{"compound": "Li6LaSb3(0001)", "space_group": "R-3m", "method": "DFT-r2SCAN", "remark": "may be polar", "surface energy [J/m²]": 0.57}
{"compound": "Ta4ZnGaC", "space_group": "F-43m", "system": "(311) surface", "method": "DFT-r2SCAN", "surface energy [J/m²]": 2.66}